First-principles data

Calculations on tetragonal V₇Sn (space group I4/mmm, #139) with r²SCAN yield a lowest zone-center optical phonon frequency (negative if imaginary) of 117.6 cm⁻¹.
With PET-OMat-S (machine-learned potential), we obtain for rhombohedral Cu₂Pb₃Se₃Te₂ (space group R3̄m, #166) a lowest zone-center optical phonon frequency (negative if imaginary) of -73.55 cm⁻¹.
Calculations on monoclinic Sr₂ZnGeN (space group P2₁/m, #11) with PET-OMat-S (machine-learned potential) yield a lowest zone-center optical phonon frequency (negative if imaginary) of 54.06 cm⁻¹.
Calculations on orthorhombic Mn₂Rh₄NiPd (space group Cmmm, #65) with PET-OMat-S (machine-learned potential) yield a lowest zone-center optical phonon frequency (negative if imaginary) of 90.04 cm⁻¹.
Calculations on Li2BaNb2O7 (space group I4/mmm) with SevenNet-0 (machine-learned potential) yield a lowest zone-center optical phonon frequency (negative if imaginary) of -89.07 cm⁻¹.
Calculations on orthorhombic Cu₄InSn₂Sb (space group Pmm2, #25) with PET-OMat-S (machine-learned potential) yield a lowest zone-center optical phonon frequency (negative if imaginary) of 47.84 cm⁻¹.
With PET-MAD-S 1.6 (machine-learned potential), we obtain for rhombohedral Ba₂ZnSeO₆ (space group R3̄m, #166) a lowest zone-center optical phonon frequency (negative if imaginary) of 60.32 cm⁻¹.
Calculations on tetragonal MgZnO₂ (space group I4̄2d, #122) (+1.5% biaxial strain parallel to (001)) with GGA-PBEsol yield a lowest zone-center optical phonon frequency (negative if imaginary) of 151.8 cm⁻¹, a mean clamped-ion dielectric constant of 3.774 and a long-wavelength refractive index n∞ averaged over polarisation directions of 1.943.